Simulation summary

Within DFT-PBEsol, Al3Sc (L12, Cu3Au structure type), Σ5 (310)[001] symmetric tilt GB, Cu on Sc site (solute concentration at the boundary of 1 atom/1.06 nm²) (remark: not checked against measurements; the solute relaxes over 1 Å off that site) is found to have a segregation energy from a substitutional site in bulk Al3Sc (negative if bound) (most stable site) of -0.91 eV.